Simulation summary

Compound	Space group	Theory	Energy separation between the two highest valence bands [eV]
C21H14O5	P-1	r2SCAN+rVV10	0.04
HgZnP2O7	C2	DFT (r2SCAN)	0.66
GaICl	C2/m	r2SCAN+rVV10	0.92
C3H5N5O	P21/c	r2SCAN+rVV10	0.00
Ag2ZnSnS4	I-42m	DFT (r2SCAN)	0.00
NaCdIn2(PO4)3	C2/c	DFT (r2SCAN)	0.00
NO2F	P21/c	r2SCAN+rVV10	0.00
C4H7NO2S	P212121	r2SCAN+rVV10	0.00
Tl4PbSe3	P4/ncc	r2SCAN+rVV10	0.57
KGaAsH	P3m1	DFT (r2SCAN)	0.00
BiIn2AlS6	C2/c	r2SCAN+rVV10	0.00
Tl2U3O8(IO3)4	P-1	DFT (r2SCAN)	0.34
Ca2Bi2O5	P21/c	DFT (r2SCAN)	0.00
C12H20Cl2N2O2Pd	P21	r2SCAN+rVV10	0.00
Ho3CuSnS7	P63	DFT (r2SCAN)	0.00
half-Heusler ErPdSb	-	DFT (r2SCAN)	0.00